{"compound": "Co2 Fe3 Ni1", "space_group": "Cmmm, #65", "method": "LDA", "total magnetic moment per atom [μB/atom]": 2.06}
{"compound": "Ag1 Na1 Nb1 O6 Ta1", "space_group": "R3, #146", "method": "PBEsol", "average volume per atom [Å³/atom]": 13.0}